{"compound": "AlAg3S3", "space_group": "No. 14", "method": "r²SCAN shifted to the HSE06 gap", "refractive index at 589 nm in a direction 37° from the a axis": 2.72, "index of refraction along b at a wavelength of 589 nm": 2.78, "refractive index at 589 nm at 34° to the c axis": 2.95}
{"compound": "AcHg2NaF8", "space_group": "No. 10", "method": "r²SCAN shifted to the HSE06 gap", "refractive index at 589 nm in a direction 43° from the a axis": 1.61, "index of refraction along b at a wavelength of 589 nm": 1.63, "refractive index at 589 nm at 44° to the c axis": 1.64}
{"compound": "Bi4PaPrSr2", "space_group": "No. 10", "method": "r²SCAN+rVV10 shifted to the HSE06 gap", "refractive index at 589 nm normal to the bc plane": 3.06, "index of refraction along b at a wavelength of 589 nm": 3.40, "refractive index along the c axis at 589 nm": 3.34}
{"compound": "AgKRbCl3", "space_group": "No. 11", "method": "r²SCAN+rVV10 shifted to the HSE06 gap", "refractive index at 589 nm at 45° to the c axis": 1.64, "refractive index at 589 nm in a direction 33° from the a axis": 1.65, "index of refraction along b at a wavelength of 589 nm": 1.66}
{"compound": "Na2KBS3", "space_group": "No. 59", "method": "r²SCAN+rVV10 shifted to the HSE06 gap", "refractive index na at 589 nm": 1.97, "index of refraction along b at a wavelength of 589 nm": 1.76, "refractive index along the c axis at 589 nm": 2.00}
{"compound": "Ba6OSe3S2", "space_group": "No. 12", "method": "r²SCAN+rVV10 shifted to the HSE06 gap", "index of refraction along b at a wavelength of 589 nm": 2.26, "n (λ = 589 nm, E nearly ⊥ bc)": 2.27, "refractive index at 589 nm at 8° to the c axis": 2.28}
{"compound": "HfNiZnO4", "space_group": "No. 74", "method": "r²SCAN+U shifted to the HSE06 gap", "refractive index na at 589 nm": 2.00, "index of refraction along b at a wavelength of 589 nm": 2.06, "refractive index along the c axis at 589 nm": 2.05}
{"compound": "RuRbF6", "space_group": "No. 166", "method": "r²SCAN shifted to the HSE06 gap", "RI at 589 nm (polarization ⊥ c)": 1.65, "refractive index along the c axis at 589 nm": 1.66}
{"compound": "K3AgGe4", "space_group": "Pmmn", "method": "r²SCAN shifted to the HSE06 gap", "refractive index na at 589 nm": 4.02, "index of refraction along b at a wavelength of 589 nm": 3.37, "refractive index along the c axis at 589 nm": 4.77}
{"compound": "Bi6ZnO20As4", "space_group": "No. 1", "method": "r²SCAN shifted to the HSE06 gap + SOC", "refractive index for 589 nm light polarised at an angle of 25° to the b-axis": 2.16, "refractive index at 589 nm in a direction 61° from the a axis": 2.19, "refractive index at 589 nm at 27° to the c axis": 2.21}
{"compound": "ilmenite-type MnZnO3", "method": "r²SCAN+U shifted to the HSE06 gap", "RI at 589 nm (polarization ⊥ c)": 2.59, "refractive index along the c axis at 589 nm": 2.48}
{"compound": "(C6H8N4)I2", "space_group": "No. 12", "method": "r²SCAN+rVV10 shifted to the HSE06 gap", "refractive index at 589 nm in a direction 24° from the a axis": 1.73, "refractive index at 589 nm at 42° to the c axis": 2.03, "index of refraction along b at a wavelength of 589 nm": 2.04}
{"compound": "Te3Cl2", "space_group": "No. 14", "method": "r²SCAN+rVV10 shifted to the HSE06 gap", "refractive index at 589 nm in a direction 22° from the a axis": 3.39, "index of refraction along b at a wavelength of 589 nm": 4.34, "refractive index at 589 nm at 50° to the c axis": 6.26}
{"compound": "C9H14O3", "space_group": "No. 2", "method": "r²SCAN+rVV10 shifted to the HSE06 gap", "refractive index for 589 nm light polarised at an angle of 4° to the b-axis": 1.54, "refractive index along the c axis at 589 nm": 1.61, "n (λ = 589 nm, E nearly ⊥ bc)": 1.83}
{"compound": "YAgCsBr5", "space_group": "No. 15", "method": "r²SCAN+rVV10 shifted to the HSE06 gap", "refractive index at 589 nm in a direction 28° from the a axis": 1.84, "refractive index at 589 nm at 45° to the c axis": 1.88, "index of refraction along b at a wavelength of 589 nm": 1.88}
{"compound": "C23H16O", "space_group": "P-1", "method": "r²SCAN+rVV10 shifted to the HSE06 gap", "refractive index for 589 nm light polarised at an angle of 28° to the b-axis": 1.76, "refractive index at 589 nm at 25° to the c axis": 2.03, "refractive index at 589 nm in a direction 41° from the a axis": 2.13}